We ran DD-RSH-CAM on interstitial W in HfZrO4 in P-1 (an ordered alloy) (remark: a lower state may be missing; spin-orbit coupling matters here, and is left out; less sure for a partly filled d or f shell; an unsure finite-size correction; this method missed its lab check) and found that its transition level above valence band (+6/+5) is 1.58 eV and its transition level below conduction band (+6/+5) is 4.93 eV.